Simulation summary

| Crystal | Space group | Case | Method | Remark | Result |
|---|---|---|---|---|---|
| beryllium lanthanum lutetium sulfide (BeLa₃LuS₇) | P6₃, no. 173 | point defect Sb_S (site 1 of 3), 1 in 14 | SOGGA | - | net spin magnetic moment per cell 0.943 Bohr magnetons; maximum atom-resolved spin moment 0.224 Bohr magnetons |
| BiSBr | P21/m | - | HISS | - | electron band mass 0.36 mₑ |
| niobium silicide (Nb₅Si₃) | Fmmm, no. 69 | point defect Hf_Nb (4-fold site), 1 in 20 | DFT (r2SCAN) | - | DOS near E_F (about ±0.4 eV) 0.357 states/eV per atom |
| sodium mercury selenide (NaHgSe) | C2/m, no. 12 | (010) face, 13.4 Å film | r²SCAN-L | doubtful: it includes the strain energy of another functional's geometry | surface energy 0.24 J m⁻² |
| PdSiGe₂P₂ | P1, no. 1 | - | PET-MAD-S 1.6 (machine-learned potential) | - | v_t (polycrystal) 3.249 km s⁻¹; Debye temperature (elastic) 408.7 K |
| Rb4AuICl2 | P2/m | Te substituting for Cl (site 2 of 2), 1 in 8 | DFT (r2SCAN) | - | substitution energy E_sub 3.32 eV |
| Mo₂Ta₂CN | P3̄m1, no. 164 | (112̄0) face, 9.3 Å film | HSE03+SOC | - | DOS near E_F (about ±0.2 eV) 0.475 states/eV per atom |
| SnGe3 | Imm2 | (110) surface, 11.9 Å film, hydrogen-capped | DFT (r2SCAN) | - | ionization potential (IP) 4.53 eV |
| UAsS | P4/nmm, no. 129 | (100) face, 9.5 Å film | PBEsol+SOC | doubtful: the cells may be in different spin or electronic states, so their differences needn't come from the stated change | DOS near E_F (about ±0.2 eV) 1.579 states/eV per atom; maximum atom-resolved spin moment 1.892 Bohr magnetons; max. abs. orbital moment on a single atom 2.356 Bohr magnetons |
| ZnFePO5 | P-1 | - | HISS | - | calculated largest energy gap near the Fermi level 4.464 eV; calculated E_gap (HOMO-LUMO) 4.464 eV; maximum atom-resolved spin moment 4.172 Bohr magnetons |
| intermetallic Ta₅Ru₆Pt | Immm, no. 71 | (001) face, 12.7 Å film | HSE12s | - | work function φ 4.73 eV |
| AgHS | Ama2 | (110) surface, 10.8 Å film | hybrid DFT (HSE06) | - | calculated minimum direct energy gap 2.603 eV |
| WTaS₃Te | P1, no. 1 | point defect W_Ta[0] (6-fold site), 24-atom cell | HISS | - | DOS near E_F (about ±0.4 eV) 0.276 states/eV per atom |
| intermetallic La₂GaAl₅ | Amm2, no. 38 | point defect Pb_Ga, 1 in 4 | DFT (r2SCAN) | doubtful | substitution energy E_sub 0.65 eV |
| calcium tin selenide (Ca₃SnSe₄) | P4/mmm, no. 123 | - | hybrid DFT (HSE06) | - | a-axis lattice constant 4.216 Å; c-axis length 11.98 Å; crystallographic density D_x 4.328 g/cc; average distance from each atom to its closest neighbor 2.977 Å; min. internuclear distance 2.970 Å |
| barium tin bismuth oxide (Ba₂SnBiO₆) | Fm3̄m, no. 225 | point defect Pb_Bi, 1 in 4 | MS-PBEl | - | DOS near E_F (about ±0.4 eV) 0.086 states/eV per atom |
| tantalum tungsten selenide (TaW₃Se₈) | Imm2, no. 44 | - | HSE06+D3(BJ) | - | DOS near E_F (about ±0.4 eV) 0.206 states/eV per atom |
| intermetallic TiNbCo₄Al₂ | P4̄m2, no. 115 | point defect Ta_Ti, 1 in 4 | DFT-LDA | - | DOS near E_F (about ±0.4 eV) 0.876 states/eV per atom |
| Ga4Ge2SeS | I-4 | - | DFT (r2SCAN) | - | hole effective mass m_h* harmonically averaged over directions 0.213 mₑ; G_VRH 36.86 GPa; aggregate Young's modulus Y (VRH) 92.83 GPa; maximum phonon frequency at Γ (simulation cell) 302.8 cm-1; ν_H 0.259; longitudinal wave velocity of the polycrystalline aggregate 4.846 km s⁻¹ |
| zirconium vanadium antimonide (ZrVSb) | I4/mmm, no. 139 | (100) face, 8.0 Å film | BLYP | doubtful: it includes the strain energy of another functional's geometry | surface energy 1.07 J m⁻² |
| magnesium manganese oxide (MgMn₂O₈) | P3̄m1, no. 164 | 2D sheet, 3 layers | r²SCAN+D3(BJ) | - | E_vac − E_CBM 6.83 eV |
| copper tantalum niobium selenide (Cu₆TaNbSe₈) | I4̄m2, no. 119 | point defect P_Se (next to 3 Cu and 1 Ta), 1 in 16 | DFT (r2SCAN) | - | calculated largest energy gap near the Fermi level 1.417 eV; calculated E_gap (HOMO-LUMO) 0.000 eV |
| intermetallic Ti₂TaRh₃ | P4/mmm, no. 123 | - | DFT (r2SCAN) | - | DOS near E_F (about ±0.4 eV) 0.931 states/eV per atom |
| aluminum selenide (Al₅Se₈) | F4̄3m, no. 216 | (001) face, 15.6 Å film | HISS | - | calculated energy band gap 0.00 eV |
| intermetallic V₇Rh | I4/mmm, no. 139 | - | DFT (PBEsol) | - | formation energy -0.20 eV atom⁻¹ |
| calcium platinum palladium silicide (Ca₂Pt₃PdSi₄) | C222, no. 21 | point defect V_Pt[0] (5-fold site), 30-atom cell, from the pure elements | MACE-MPA-0 (machine-learned potential) | - | energy of formation 2.97 eV |
| KFeMo2O8 | P-3m1 | (10-10) surface, 4.9 Å film | PET-OMat-S (machine-learned potential) | - | surface energy 1.90 J m⁻² |
| vanadium sulfide (V₂S₃) | R3̄c, no. 167 | (101̄1) face, 4.6 Å film | hybrid DFT (HSE06) | doubtful | calculated energy band gap 0.97 eV |
| Ni2SeS3 | - | Te substituting for Se in a sheet, 1 in 6 | optB86b-vdW | doubtful | E_vac − E_CBM 5.18 eV |
| CaPt3P | I4mm | neutral P interstitial, 25-atom cell | hybrid DFT (HSE06) | - | DOS near E_F (about ±0.4 eV) 0.341 states/eV per atom |
| indium gallium antimonide (InGa₂Sb₃) | Cmc2₁, no. 36 | (110) face, 8.6 Å film | hybrid DFT (HSE06) | - | ionization potential (IP) 5.06 eV |
| Zr3C | R-3m | - | hybrid DFT (HSE06) | doubtful: it includes the strain energy of another functional's geometry | formation energy -0.49 eV atom⁻¹ |